1. single interstitial Zn atom in a-Si$_{2}$N$_{2}$O, defect charge +1, E$_{F}$ at mid-gap, mean over cells (lowest-energy site in each): HSE06 on r²SCAN geometries (remark: not checked against measurements; a learned potential made the glass; the guest binds to a flaw of the glass in some cells) E$_{sol}$ vs. isolated Zn atom 0.74 eV
2. TaSi$_{2}$ (P6$_{2}$22, No. 180), vacancy-mediated migration of Re, substitutional on the Ta site, paired with V_Ta: optB86b-vdW on r²SCAN geometries (remark: the same calculation in r2SCAN missed its lab check; an upper bound) extrinsic diffusion activation energy (fixed vacancy concentration) 5.31 eV
3. SiHCl$_{3}$* dissociating into SiCl$_{3}$* and H* on Ru/Si-terminated RuSi (CsCl type) (110) precovered with 2.1 trimethylenemethane per square nanometre, 0.97 nm² cell, tmm: trimethylenemethane: r²SCAN+rVV10//rev-vdW-DF2 (remark: the same calculation in rev-vdW-DF2 missed its lab check on clean surfaces' barriers; it may split as it lands; a lower path may have been missed) activation energy (E$_{a}$) relative to the adsorbed reactant state 0.05 eV
4. amorphous Ga-Zn oxide (Ga:Zn = 2:1), Zn atom (bonded to 4 O; to 5 O without the defect; 2.34 Å from the defect) at an O vacancy (charge 0; the missing O was bonded to 2 Ga and 1 Zn; nearest metals Ga at 1.4 Å, Ga at 1.7 Å, Zn at 2.3 Å, Ga at 3.1 Å and Ga at 3.1 Å): DFT (r2SCAN) (remark: not checked against measurements; a learned potential made the glass; with the core hole its sign may differ) Zn 1s XPS binding energy shift (initial-state approximation) referenced to the mean of all Zn sites in the defect-free film -0.15 eV, initial-state Zn 1s core-level binding energy shift relative to the same atom in the defect-free structure 0.52 eV
5. B-O bond of BF$_{2}$-OSi(OH)$_{3}$ (model cluster of borosilicate glass) cleaved in water by HF with added H$_{3}$PO$_{4}$, associative reaction path, 1 M etchant as a preformed complex, 3 added explicit waters: LC-ωPBE-D3(BJ)/SMD//B3LYP-D4 (remark: this method missed its lab check; no saddle was found, so a constrained structure stands in for it) G(TS3, B-O breaking) − ΣG(isolated reactants) at 25 °C 43.4 kJ/mol
6. gaseous TiCl4(thf), name: tetrachloro(tetrahydrofuran)titanium: binary-encounter-Bethe (BEB) theory on G0W0 levels//ωB97X-D3(BJ) (remark: not checked against measurements) total electron-impact ionization cross section at 12 eV 0.488 Å², total electron-impact ionization cross section at 15 eV 4.03 Å², total electron-impact ionization cross section at 20 eV 10.8 Å², total electron-impact ionization cross section at 30 eV 20.4 Å², total electron-impact ionization cross section at 50 eV 28.0 Å², total electron-impact ionization cross section at 70 eV 29.6 Å²
7. one Br atom on unsupported pristine monolayer WS$_{2}$ in the 1H phase: RPBE-D3(0) on r²SCAN+rVV10 geometries (remark: r2SCAN+rVV10 missed the one such barrier measured; bonds of the sheet break open; new bonds form within the sheet; partly strain, at r2SCAN+rVV10's lattice constant) transition-state energy for permeation relative to the free atom 9.24 eV, permeation transition-state energy relative to ½ Br$_{2}$ 10.36 eV
8. gaseous CH2I, name: iodomethyl radical: G0W0@ωB97X-D3(BJ)//ωB97X-D3(BJ) (remark: not checked against measurements) negative of the energy of occupied level 1 relative to vacuum, counted from the highest, degenerate levels grouped 8.5 eV, negative of the energy of occupied level 2 relative to vacuum, counted from the highest, degenerate levels grouped 10.0 eV, negative of the energy of occupied level 3 relative to vacuum, counted from the highest, degenerate levels grouped 10.4 eV, negative of the energy of occupied level 4 relative to vacuum, counted from the highest, degenerate levels grouped 11.6 eV, negative of the energy of occupied level 5 relative to vacuum, counted from the highest, degenerate levels grouped 13.1 eV, negative of the energy of occupied level 6 relative to vacuum, counted from the highest, degenerate levels grouped 13.4 eV
9. polar orthorhombic (Pca21) HfO2 with Ca on 6.25% of the cation sites and Nb on 12.5% of the cation sites, stress-free, one quasi-random Hf26Nb4Ca2O64 cell, uniform polarization reversal through the tetragonal structure: DFT (PBEsol) (remark: the same calculation in r2SCAN+rVV10 missed its lab check; the tetragonal structure is distorted; real films switch at far lower fields) intrinsic E$_{c}$ from the steepest slope of the path (forward) 14.7 MV/cm, homogeneous-switching coercive field from the path's steepest slope, backward 11.6 MV/cm
10. a-InGaZnO (In:Ga:Zn = 1:2:1), O atom (bonded to 1 In and 3 Ga at 1.88 to 2.38 Å), melt-quench model no. 7, without defects: HSE06 on r²SCAN geometries (remark: such values missed their lab check; a learned potential made the glass) electric quadrupole coupling constant C_Q of the O-17 nucleus 2.30 MHz
11. AlCl4* → AlCl3* + Cl* step on the (001) face of Al/Cu-terminated η2-CuAl, indexed with b < c < a: rev-vdW-DF2 transition-state Al–Cl bond length for the bond being broken 3.00 Å, imaginary frequency of the transition state (magnitude, rigid slab) 41 cm-1, Bader charge on the adsorbate in the transition state (net) -1.24 e, zero-point vibrational energy correction to the forward reaction barrier -0.01 eV
12. antipolar orthorhombic (Pbca) ZrO2 with N on 1.56% of the anion sites and Cl on 1.56% of the anion sites, fully relaxed Zr$_{32}$O$_{62}$NCl supercell: DFT (r2SCAN) (remark: not checked against measurements) smallest pseudocubic lattice constant 5.065 Å, intermediate pseudocubic lattice parameter 5.117 Å, longest pseudocubic lattice constant 5.285 Å
13. TiN (Fm-3m, No. 225), Cl atom adsorption on the (100) surface, unreconstructed vicinal (501) surface, steps along [010], terrace width 10.5 Å, one Cl atom per 8.4 Å of step length: RPBE on rescaled PBEsol geometries (remark: the same calculation in r2SCAN+rVV10 missed its lab check) energy gain on moving from the preferred terrace site to the preferred step site (positive if more stable at the step) 0.74 eV, change in step energy per unit length on moving Cl from the terrace to the step -86 meV/Å, log10 of the step-to-terrace site occupancy ratio (most stable site of each, dilute Boltzmann estimate at 25 °C) 12.5, log10 of the step-to-terrace site occupancy ratio (most stable site of each, dilute Boltzmann estimate at 200 °C) 7.9, log10 of the step-to-terrace site occupancy ratio (most stable site of each, dilute Boltzmann estimate at 400 °C) 5.5
14. C-type (bixbyite) In$_{2}$O$_{3}$(111) without adsorbates, C atom (bonded to 3 H and C) of intact adsorbed EtOH, at a coverage of 0.56/nm²: PBEsol ΔSCF on r²SCAN+rVV10 geometries (remark: not checked against measurements) C 1s XPS binding-energy shift relative to C bonded to 3 H and C in ethanol vapor -0.30 eV
15. amorphous In-Ga-Zn oxide (In:Ga:Zn = 3:1:2), Zn atom (bonded to 3 O; to 4 O without the defect; 1.80 Å from the defect) at an O vacancy (charge 0; the missing O was bonded to 1 In and 2 Zn; nearest metals Zn at 1.7 Å, Zn at 1.8 Å, In at 1.8 Å, In at 3.2 Å and Ga at 3.5 Å): DFT (r2SCAN) (remark: such values missed their lab check; a learned potential made the glass) ⁶⁷Zn NQCC (C_Q) -10.5 MHz, η$_{Q}$ 0.12
16. As vacancy near the interface of In$_{0.5}$Al$_{0.5}$As strained in-plane to the In$_{0.5}$Ga$_{0.5}$As(001) lattice, 3.7 Å into the In0.5Ga0.5As from interface 1, at a site bonded to 2 Ga + 2 In, Fermi level at the VBM of In0.5Ga0.5As, against grey As: HISS (remark: one site in one model; not checked against measurements) defect formation energy in charge state +3 2.57 eV, defect formation energy in charge state +2 2.74 eV, defect formation energy in charge state +1 2.33 eV, defect formation energy in charge state 0 3.32 eV, defect formation energy in charge state -2 5.72 eV
17. a-InGaZnO (In:Ga:Zn = 3:2:1), O atom (neighbours Ga at 1.90 Å (which has 3 O), Ga at 1.90 Å (4 O), In at 2.18 Å (5 O), In at 2.53 Å (6 O); 3.23 Å from the defect) at an O vacancy with one H 3.4 Å away (charge 0; as H on metal; the missing O was bonded to 1 Ga and 3 Zn; the metals nearest to the vacant site are Zn at 1.7 Å, Ga at 1.8 Å, Zn at 2.0 Å, In at 3.2 Å and Ga at 3.5 Å): HSE06 on r²SCAN geometries (remark: a learned potential made the glass; this form is never the stable one in HSE06) local s spin magnetization inside the PAW sphere 0.004 electrons, p component of the local spin magnetization in the PAW sphere 0.061 electrons
18. SiO$_{2}$ (amorphous, F coverage 4.1 nm⁻²), etch step (*O)SiF3 + FNO(g) → *ONO + SiF4(g) (FNO breaking the last Si-O back bond; once the site has reacted with 2 HF), scission of the 1.60 Å bond at the Si with starting bonds Si-F 1.56, 1.57, 1.57 Å and Si-O 1.60 Å, in-plane cell area 1.45 nm²: HSE06-D3(BJ)//r²SCAN+rVV10 with a ωB97M-V cluster correction (remark: r2SCAN+rVV10 missed its lab check on barriers; a better way to the gas may need less; a lower path may exist; one patch of a glass that a learned potential made; one site of one small amorphous model; the surface is metastable, as it has a lower form) maximum energy increase from any state to any later state along the reaction path, counting desorption 0.68 eV
19. wurtzite AlN (P63mc), Mg on Al's site next to Zn on Al's site, charge 0, spin 1, about Cs symmetry, nucleus: Zn with 4 N at 1.93 to 2.13 Å, part of the defect, 2.06 Å from the atom with the most spin: PBEsol on HSE06 geometries ⁶⁷Zn quadrupolar coupling constant C$_{Q}$ -31.4 MHz, Voronoi spin population of the atom 0.114 electrons
20. reaction TiBr* → Ti* + Br* on Si/Ti-terminated C54-TiSi2(131) (axes a < b < c): optB88-vdW//rev-vdW-DF2 (remark: this method puts whole depositions too far uphill) reaction energy for separately adsorbed reactants and products 0.61 eV
21. a-InGaZnO$_{4}$ at a low density of 5.24 g/cm³, 11 O atoms (those within 4 Å of the defect) at an O vacancy (charge +2; the missing O was bonded to 1 In and 2 Ga; nearest metals Ga at 2.0 Å, In at 2.6 Å, Zn at 2.8 Å, Ga at 2.8 Å and Ga at 3.2 Å): DFT (r2SCAN) (remark: not checked against measurements; a learned potential made the glass; includes a lasting rearrangement of the glass; without the cell's charged background, about 0.2 eV higher per unit of positive charge) initial-state contribution to the mean oxygen 1s binding-energy shift from the same atoms in the absence of the defect 0.08 eV
22. Si-I, Te at a substitutional site adjacent to Bi at a substitutional site, charge 0, spin 1/2, about C3v symmetry, nucleus: Si with 4 Si at 2.36 Å, 4.48 Å from the atom with the most spin, mean of 3 alike, the higher in isotropic coupling's size of 2 such: hybrid DFT (HSE06) (remark: probably depends on the cell's size; the isotropic part lacks core polarization) ²⁹Si Fermi contact term -21.3 MHz, ²⁹Si anisotropic HFCC A$_{aniso}$ (A∥ = A$_{iso}$ + 2A_aniso) 0.14 MHz
23. amorphous indium-gallium oxide (1:1 In:Ga), In atom (neighbours O at 2.08, 2.08, 2.10, 2.14 and 2.28 Å; nearest metal In at 3.03 Å; 2.28 Å from the defect) at an O vacancy (charge +2; the missing O was bonded to 1 In and 2 Ga; nearest metals Ga at 2.1 Å, In at 2.3 Å, Ga at 2.4 Å, Ga at 3.0 Å and In at 3.5 Å): HSE06 ΔSCF on r²SCAN geometries (remark: not checked against measurements; a learned potential made the glass; without the cell's charged background, about 0.2 eV higher per unit of positive charge) ΔBE(In 3d) relative to the In mean in the defect-free film 0.31 eV
24. B4 ZnO, substitutional Re impurity at the Zn site, charge +3, spin 1, about C3v symmetry, nucleus: O with 1 Re at 1.86 Å and 3 Zn at 2.12 to 2.23 Å, 1.86 Å from the atom with the most spin, mean of 3 alike: r²SCAN on HSE06 geometries (remark: in a test radical the isotropic part was over 25% off the all-electron value) isotropic hyperfine parameter a for ¹⁷O -6.92 MHz, anisotropic part b of the ¹⁷O hyperfine interaction (A∥ = a$_{iso}$ + 2b) -7.70 MHz
25. Si-substituted Al site at the metastable Al-terminal θ-CuAl$_{2}$(001)–N-terminal WC-type TaN(0001) coincidence-lattice interface, areal solute density 1/1.08 nm⁻², commensurate 3:15 surface cells, θ = 15°, ε(TaN) = 0.1%, -3.7%: DFT (PBEsol) (remark: not checked against measurements; an idealized interface, with no sites tried inside the TaN; the clean interface may be only metastable; a lower structure may exist) solute binding energy at the most stable site relative to a substitutional site in bulk CuAl$_{2}$, negative if bound -0.29 eV
26. a Si vacancy near the interface of HfO2/SiO2 on Si(001), 3.0 Å into the Si from interface 1, the upper (001) face of Si against SiO2, at a site bonded to 4 Si, Fermi level at the VBM of Si, against Si: HISS (remark: one site in one model; a nearby site is lower; a lower state of another sort isn't counted; not checked against measurements) defect formation energy in charge state 0 4.77 eV, defect formation energy in charge state -1 5.51 eV
27. reaction MoH2Cp2* → MoH2(Cp)* + (Cp)* on Mo/Si-terminated tetragonal MoSi2(110): optB88-vdW//rev-vdW-DF2 (remark: the same calculation in rev-vdW-DF2 missed its lab check) activation energy (E$_{a}$) relative to the adsorbed reactant state 0.31 eV, energy of the activated complex relative to the reactant in the gas phase -2.52 eV
28. Bi_4 on clean NiAl(110), most stable three-dimensional or standing geometry: r²SCAN+rVV10 minimum intra-cluster Bi-Bi bond length 3.02 Å, min. distance to a surface nickel atom 2.60 Å, cluster net charge from Bader analysis -0.13 e, sum of the Hirshfeld spin moments of the cluster atoms 0.0 μB, cluster–support adhesion energy, E$_{adh}$ (gas-phase cluster fixed in the adsorbed geometry as reference, positive for binding) 5.21 eV
29. interstitial H near the HfO$_{2}$/Ge(001) interface, interface 2, lower Ge (001) face/HfO$_{2}$, 2.3 Å on the Ge side, 2 Ge coordination for charge +1, 1 Ge coordination for charge -1: DFT (r2SCAN) (remark: one site in one model; its depth differs with its charge; the same calculation in HSE06 missed its lab check) Hubbard U of the defect level, U_eff, with q = 0 as the middle charge state -1.20 eV
30. Mg3CdTe4 (P-43m), H on Te's site, an ordered alloy: r²SCAN+rVV10 with HSE06 band edges (remark: a further charge may be stable; this method missed its lab check) highest thermodynamically stable charge state 1 e, lowest stable charge state q -1 e
31. amorphous gallium-zinc oxide (5:1 Ga:Zn), O atom (bonded to 3 Ga; 3.46 Å from the defect) at interstitial H (charge +1; as a hydroxyl; nearest metals Ga at 2.4 Å, Ga at 2.5 Å, Ga at 2.5 Å, Zn at 3.0 Å and Ga at 3.1 Å): DFT (r2SCAN) (remark: such values missed their lab check; a learned potential made the glass) electric quadrupole coupling constant C_Q of the O-17 nucleus 6.37 MHz, η$_{Q}$ 0.34
32. Ge4Se3S (P-1), Pt on Ge's site, an ordered alloy, on the 2i site with 1 S + 2 Se neighbours at a mean 2.53 Å: DD-RSH-CAM (remark: a charge may not be stable) ZPL (h⁺ capture at q = -1) 0.77 eV, reorganization energy for hole capture by the q = -1 defect 0.52 eV